Formula  Space group  System  Functional  Remark  Result
non-crystalline In–Ga–Zn oxide with [In]:[Ga]:[Zn] = 1:1:2  -  Zn atom (neighbours O at 1.89, 2.04 and 2.09 Å; nearest metal Zn at 2.56 Å; 2.07 Å from the defect) at an O vacancy (charge +1; the missing O was bonded to 1 In, 1 Ga and 2 Zn; nearest metals Zn at 1.8 Å, Zn at 2.1 Å, In at 2.1 Å, Ga at 2.4 Å and Zn at 3.5 Å)  r2SCAN  a learned potential made the glass; it may ionize in a larger cell; this form is never the stable one in HSE06  net s spin on the atom (in its PAW sphere) 0.043 electrons; net p spin on the atom (in its PAW sphere) 0.046 electrons; net d spin on the atom (in its PAW sphere) 0.013 electrons
OH-terminated amorphous SiO₂ (4.1 OH nm⁻²)  -  C atom (in a molecule with no bond to the surface; bonded to 2 H, O and C) of intact adsorbed EtOH, θ = 0.69 nm⁻²  PBEsol ΔSCF on r2SCAN+rVV10 geometries  not checked against measurements; one small patch, and a learned potential made the glass; the surface is metastable, as it has a lower form  core-level C 1s binding-energy shift (relative to C bonded to 2 H, O and C in gaseous EtOH) -0.27 eV
CCH₂OH* → CCHOH* + H* on Ir(111)  -  -  rev-vdW-DF2  this method missed its lab check  activation barrier from the adsorbed reactant 0.49 eV
amorphous InGaZnO4 (cooled at 3 K/ps)  -  O atom (bonded to 1 In, 1 Ga and 2 Zn; 2.82 Å from the defect) (the higher in coupling of 2 such) at an O vacancy holding one H (charge -1; as H on metal; the missing O was bonded to 1 In, 1 Ga and 2 Zn; nearest metals Ga at 1.2 Å, Ga at 1.7 Å, Ga at 2.8 Å, Zn at 3.0 Å and In at 3.3 Å)  HSE06 on r2SCAN geometries  such values missed their lab check; a learned potential made the glass; it may ionize in a larger cell; metals trap two of the electrons, and in HSE06 such forms are almost never as stable as charge +1  quadrupole coupling C_Q of ¹⁷O 3.69 MHz
(110) MgF₂ surface  -  reaction Mg* + PMe3(g) → Mg(PMe3)* at a top Mg atom (originally bonded to 5 F), 1.58 nm^2 surface supercell  HSE06-D3(BJ)//r2SCAN+rVV10  not checked against measurements  reaction energy of the ligand's uptake -1.51 eV
polar orthorhombic HfO₂ (space group Pca2_1) with 9.38% of the cations replaced by Sc and 9.38% by P  -  no applied stress, one SQS realization with cell contents Hf₂₆Sc₃P₃O₆₄  r2SCAN+rVV10  -  effective coordination number of Sc 6.1; mean bond length of Sc 2.139 Å; effective coordination number of Hf 6.3; mean bond length of Hf 2.113 Å; effective coordination number of P 4.0; mean bond length of P 1.564 Å
[NiCl₃(OH)(H₂O)₂]²⁻(aq)  -  spin-1 octahedral complex  ωB97M-V/SMD//B3LYP-D4 with 12 explicit outer waters  a species may have a lower form  total intrinsic atomic orbital charge on the outer waters -0.52 e
polar orthorhombic (Pca21) ZrO₂ with B on 6.25% of the cation sites and compensating vacancies on 1.56% of the O sites  -  at zero stress, single quasirandom Zr₃₀B₂O₆₃ supercell without domain walls, tensor axes: 1 long axis, 3 along P (P = 0 in fluorite)  r2SCAN  not checked against measurements  piezoelectric constant d33 0.4 pm/V; piezoelectric constant d31 -2.7 pm/V; piezoelectric constant d32 -3.1 pm/V; piezoelectric constant d15 -2.8 pm/V; piezoelectric constant d24 9.2 pm/V; piezoelectric constant d33,f of a clamped film (along c) -1.57 pm/V
gaseous Pt(O2CH)  -  name: (formato)platinum  PBE0-D3(BJ)//ωB97X-D3(BJ)  not checked against measurements; lacks the spin-orbit correction  vertical ionization energy 9.19 eV
added hydrogen atom in amorphous Ti₆₀Ni₄₀  -  most favorable site in a single supercell, 1.85, 1.87, 1.89 and 1.89 Å from nearby Ti atoms, zero-point energy not included  PBEsol on rescaled r2SCAN geometries  the same calculation in r2SCAN missed its lab check on diffusion barriers; a learned potential made the glass  solution energy at the most stable site (per atom, from H2 gas) -0.91 eV
dissociative (e,2e) reaction of gas-phase NClBr₂ leading to neutral NBr₂ and the Cl⁺ ion  -  -  r2SCAN-D4//ωB97X-D3(BJ)  not checked against measurements  thermochemical threshold energy at 0 K 14.46 eV
rocksalt tantalum carbide  -  F at the C position (F_C)  r2SCAN  not checked against measurements  isotropic principal value of the elastic dipole (positive if it expands the crystal) 11.2 eV
aqueous reaction H3PO4 + Hf(OH)3(OAl(OH)2(H2O)) → P(O)(OH)2(OHf(OH)3) + Al(OH)3(H2O)  -  solutes in molecular (undissociated) form, 1 M in pure water, implicit solvation only  PBE0-D3(BJ)/SMD//B3LYP-D4  checked against only a few measurements  Gibbs energy of reaction at 25 °C -10.7 kJ/mol
tantalum  Im3̄m  under (112)[1̄1̄1] shear, all other stress components relaxed  PBEsol  -  true shear stress (at 1.4% shear strain) 0.88 GPa; true shear stress (at 3.5% shear strain) 2.15 GPa; true shear stress (at 7% shear strain) 4.11 GPa; true shear stress (at 10.5% shear strain) 5.50 GPa; true shear stress (at 14% shear strain) 6.29 GPa
silicon oxidation by aqueous H₂O₂ in the cluster approximation (Si-Si bond of Si(OH)₃-SiH₃)  -  stepwise oxidative pathway, 1 M etchant, 4 added explicit waters  r2SCAN-D4/SMD//B3LYP-D4  this method missed its lab check; in ωB97M-V/SMD it lies below a neighboring minimum, so is no barrier from that side  Gibbs energy of the first transition state relative to the separated reactants (Si-O forms and H transfer, 25 °C) 53.8 kJ/mol
O-deficient, Ba-doped monoclinic ZrO₂ (P21/c), 6.25% of cation sites holding Ba and 3.12% of O sites empty for charge neutrality  -  on a (001) polar-phase template at -2% epitaxial strain, in its own energetically favored orientation, one Zr₃₀Ba₂O₆₂ quasirandom configuration  LDA  not checked against measurements  shortest edge of the pseudocubic cell 4.911 Å; middle edge of the pseudocubic cell 5.149 Å; longest edge of the pseudocubic cell 5.328 Å
cubic diamond (carbon)  -  substitutional O atom (O_C), global-minimum configuration found for each charge state  r2SCAN  the spin is unsure  lowest principal value of the elastic dipole (positive if it expands the crystal) (charge 0) -2.9 eV; middle principal value of the elastic dipole (positive if it expands the crystal) (charge 0) 17.7 eV; highest principal value of the elastic dipole (positive if it expands the crystal) (charge 0) 21.3 eV
reaction Ru(EtCp)2* + O* → Ru(cyclo[C(CH2CH2)CHCHCHCH])(EtCp)* + OH* on Ru(10-11)  -  -  harmonic transition-state theory on rev-vdW-DF2  this method missed its lab check on barriers  log10 of the forward rate constant in s⁻¹ (200 °C, per site at unit coverages) -3.0; log10 of the forward rate constant in s⁻¹ (300 °C, per site at unit coverages) -0.4; log10 of the forward rate constant in s⁻¹ (400 °C, per site at unit coverages) 1.4; log10 of the backward rate constant in s⁻¹ (300 °C, per site at unit coverages) -17.5
Al(N(CH3)2)(iPr-amd) adsorbed on Al/Ni-terminated NiAl(110)  -  iPr-amd: N,N'-diisopropylacetamidinate  RPBE//rev-vdW-DF2  the same calculation in rev-vdW-DF2 missed its lab check  formation energy (against Al(s), CH4(g), NH3(g) and H2(g)) 9.10 eV
ruthenium aluminide  Pm3̄m  substitutional Mn on the Ru site at the [001](110) unstable stacking fault  PBEsol on r2SCAN geometries  not checked against measurements; the straight path's top, though a path that relaxes sideways is lower  segregation energy (on the site nearest the fault plane, negative if bound) 0.091 eV; segregation energy (on the lowest site near the fault, negative if bound) -0.070 eV
the gas-phase dissociation TiCpCl2 → TiCpCl + Cl  -  -  r2SCAN-D4//ωB97X-D3(BJ)  not checked against measurements  bond dissociation energy at 0 K 4.59 eV
an O vacancy near the interface of amorphous HfO2 on amorphous InGaZnO4  -  4.4 Å into the amorphous HfO2 from interface 2, at a site bonded to 3 Hf  HISS  one site in one model; shallow levels aren't counted; a lower structure may be missing  stable charge across the gap of amorphous InGaZnO4 2 e
CH₃CHCH₂ adsorbed on Al-terminated theta-CuAl₂(001)  -  -  rev-vdW-DF2  this method missed its lab check  adsorption energy (negative if bound) -1.09 eV; formation energy (against CH4(g) and H2(g)) 1.74 eV
Al7BN8  Cm  interstitial Mg, an ordered alloy  HSE06  the guest may have taken a host atom's site; this charge state isn't settled  distance from the Mg atom to its nearest neighbour, N (charge -1) 2.06 Å; distance from the Mg atom to its nearest neighbour, N (charge -2) 2.06 Å